Computed values

Within r²SCAN, orthorhombic In₂Au₅Ag in Pbam, #55 is found to have a mean Bader effective charge Q_B of Ag of 0.14 e, a mean Bader effective charge Q_B of Au of -0.37 e and a mean Bader effective charge Q_B of In of 0.85 e.
cubic CrCaBa₂O₆ in Fm-3m, #225 was studied in r²SCAN, where its theoretical band-gap energy equals 0.72 eV.
CdZn2S3 in Cc was studied in r²SCAN, where its VB1–VB2 splitting equals 0.00 eV.
tetragonal Cr₂ErSi₂ in I4/mmm, #139 was studied in r²SCAN, where its shear modulus equals 69.9 GPa, its E-modulus equals 171 GPa, its Poisson ratio (ν) equals 0.23, its density equals 6.55 g/cm3, its incompressibility K equals 104 GPa and its A^U equals 0.54.
Within r²SCAN, hexagonal Ga₂CuMg₆ in P-62m, #189 is found to have a compression modulus of 54 GPa.
monoclinic Al₃Ag₇Ca₂ in P2/m, #10 was studied in r²SCAN, where its interband imaginary permittivity ε″ at 0.5 eV equals 77, its interband imaginary permittivity ε″ at 0.75 eV equals 52, its interband imaginary permittivity ε″ at 1 eV equals 29, its interband imaginary permittivity ε″ at 1.25 eV equals 18, its interband imaginary permittivity ε″ at 1.5 eV equals 12 and its interband imaginary permittivity ε″ at 2 eV equals 8.1.
The Mössbauer signal from 119Sn nuclei in tetragonal Sn₂Zn₂Ba in I4/mmm, #139 was studied in r²SCAN, where its δ(Sn) relative to CaSnO₃ or SnO₂ equals 2.25 mm/s, its QS(Sn) equals 1.70 mm/s, its EFG tensor eigenvalue V_zz for Sn equals -20.5 ×10²¹ V/m² and its asymmetry parameter of the electric field gradient at Sn equals 0.00.
orthorhombic ZnMg₂La in Cmcm, #63 was studied in r²SCAN, where its interband imaginary permittivity ε″ at 3 eV equals 4.6 and its interband imaginary permittivity ε″ at 5 eV equals 5.1.